Compound & Space group & System & Functional & Remark & Result \\
\hline
the gas-phase ligand exchange Sn(CH3)4 + SiH2Cl2 → Sn(CH3)3Cl + SiH2ClCH3 & - & - & ωB97X-D3(BJ) & - & entropy of reaction at 298 K and 1 bar 14.3 J/(mol K); ZPE contribution to the enthalpy of reaction 1.3 kJ mol⁻¹ \\
MoSi2 & I4/mmm & Os migration by the vacancy mechanism, on Mo's site, paired with a vacancy of Mo & r2SCAN meta-GGA & not checked against measurements; an upper bound; activation energies built on it missed their lab check & Em in the (001) plane 6.37 eV; upper limit on the migration energy for diffusion in all three dimensions 8.57 eV; E_saddle,max (solute hops) − E_min (solute–vacancy pair) 5.67 eV \\
reaction SiH3CH3* → CH3* + SiH3* on Si-terminated MnP-type RhSi(011) (axes b < a < c) precovered with 4.4 PF3 per nm² & - & 1.58 nm² surface supercell & RPBE//rev-vdW-DF2 & not checked against measurements & energy change of the surface reaction, each species adsorbed on its own 0.71 eV \\
monoclinic Ga2O3 & - & Be substituting for Ga, charge +1, spin 1, on the Ga site with 4 O at a mean 1.84 Å, about C1 symmetry, nucleus: Ga with 6 O at 1.92 to 2.15 Å, 2.15 Å from the atom with the most spin, mean of 2 alike & HSE06 hybrid DFT & a lower, rearranged state exists; the isotropic part lacks core polarization & isotropic hyperfine parameter a(⁶⁹Ga) -19.1 MHz; b(⁶⁹Ga) (axial hf term, A∥ = a + 2b) -0.24 MHz \\
monoclinic HfO2 & P2_1/c, #14 & Cu–Sn complex (Cu_i–Sn_Hf), minimum-energy configuration at every charge state & r2SCAN meta-GGA & the supercell may bias an open shell's anisotropy; not checked against measurements & dE_f/dε_∥ ((001) biaxial strain, tension positive, charge state +2, EF = E_VBM) -106 meV/%; dE^f/dε under [100] uniaxial tension, charge state +2, EF = EV -32 meV/% \\
trigonal Ta2N & P-3m1, #164 & unsupported (0001) film with a thickness of 1.96 nm, made, 12 atomic planes, both surfaces ending in Ta 1.26 Å above the adjacent N plane as cut & RPBE on rescaled r2SCAN geometries & this method missed its lab check on elements' work functions & electron work function 4.76 eV \\
hydrolysis of the In–Sb bond in the InSb cluster model In(OH)2(H2O)-SbH2 by H2O in aqueous solution & - & pure-water hydrolysis, 3 explicit water molecules added & ωB97M-V/SMD//B3LYP-D4 & this method missed its lab check; the change with temperature is unreliable; B3LYP-D4 and ωB97M-V disagree, so the saddle may be misplaced; the metal has fewer neighbors than in many solids, so may react far more easily than its film; the metal may hold too few waters; ωB97M-V's barriers on metals are below measured ones & Gibbs free energy of activation ΔG‡ at 80 °C for the greatest climb from the reactants or any previously reached minimum 123.6 kJ mol⁻¹; log10 of the pseudo-first-order Eyring rate constant per bond in s⁻¹ at 80 °C in pure water -5.4; Gibbs free energy of activation ΔG‡ at 160 °C for the greatest climb from the reactants or any previously reached minimum 137.4 kJ mol⁻¹; log10 of the pseudo-first-order Eyring rate constant per bond in s⁻¹ at 160 °C in pure water -3.6 \\
O vacancy near the SiO2/Al0.25Ga0.75N interface, polar faces of Al0.25Ga0.75N & - & 3.0 Å into the amorphous SiO2 from interface 1, the metal face, (0001), of Al0.25Ga0.75N against SiO2, total charge 0, reaction: Si-Si + H2O → Si-OH + H-Si & HISS & one path at one site in one model; may include a change elsewhere in the stack; more than one step, with one saddle converged; not checked against measurements & energy at the top of the minimum-energy path relative to the unreacted neutral site and isolated H2O 2.29 eV \\
the aqueous cleavage of the Si-O bond of Si(OH)F2-OSi(OH)3 (a cluster model of SiO2) by water (helped by NH3) & - & 3 further explicit waters, etchant at 1 mol/L, associative path & LC-ωPBE-D3(BJ)/SMD//B3LYP-D4 & this method missed its lab check & Gibbs free energy of activation ΔG‡ at 25 °C for the greatest climb from the reactants or any previously reached minimum 57.7 kJ mol⁻¹; log₁₀(k_TST/s⁻¹) per bond (25 °C, [etchant] = 1 M) 2.7 \\
interstitial Cl in amorphous InGaZnO4 of low density (4.75 g/cm³) & - & at a site where it rests at charge -1 as a chloride ion, with Cl bonded to Zn at 2.42 Å, In at 2.66 Å, Fermi level at the conduction band minimum, against ½Cl2 & r2SCAN meta-GGA & a learned potential made the glass; not checked against measurements; one site in one model; includes a lasting rearrangement of the glass & defect formation energy E^f[X^q] for q = -1 -1.61 eV \\
borophosphosilicate glass (BPSG) with 3 B and 2 P atoms per 14 Si atoms (Si28B6P4O75 cell) & - & reaction Si-O + H2S → Si-SH + H-O of one molecule with one Si-O bond, cleavage of one 1.66 Å bond chosen for a low-lying transition state, between an attacked Si bonded to 4 O and a leaving O bonded to 1 P and 1 Si with a bond angle of 123° & PBE0-D3(BJ) on r2SCAN+rVV10 geometries & not checked against measurements; the glass is a bond-switching model; other bonds change too; includes a lasting rearrangement of the glass & energy of the molecular precursor state relative to the gas-phase molecule plus the empty glass -0.26 eV \\
zincite (ZnO) & - & vacancy–Ag complex (v_O–Ag_Zn), total magnetization (μB): 1 for q = 0, 0 for q = -1 & HSE06 hybrid DFT & one charge is never the lowest (negative U) & generalized coordinate change ΔQ, charge states 0/-1 3.55 amu^½ Å; maximum atomic displacement between charge states 0 and -1 0.25 angstrom \\